formula	case	functional	remark	s-orbital spin population in the atom's PAW sphere [electrons]
amorphous InGaZnO4 cooled from the melt at 270 K/ps	H atom (neighbours Ga at 1.79 Å (which has 5 O), In at 1.97 Å (5 O); nearest O at 2.45 and 2.56 Å) at an O vacancy holding one H (charge 0; as H on metal; the missing O was bonded to 2 In and 1 Ga; nearest metals In at 2.0 Å, Zn at 2.2 Å, Zn at 2.6 Å, Zn at 2.7 Å and Ga at 2.9 Å)	r2SCAN meta-GGA	a learned potential made the glass; it may ionize in a larger cell	0.008